First-principles data

Within HSE06, a Mg substitutional in silicon (Si) (charge +1, spin 3/2, about Td symmetry, nucleus: Si with 4 Si at 2.33 to 2.36 Å, 3.9 Å from the atom with the most spin, mean of 12 alike) is found to have a spin-up minus spin-down electron count in the atom's Voronoi cell of 0.030 electrons, a p-orbital spin population in the atom's PAW sphere of 0.009 electrons and a d-projected spin magnetization within the atom's PAW sphere of 0.004 electrons.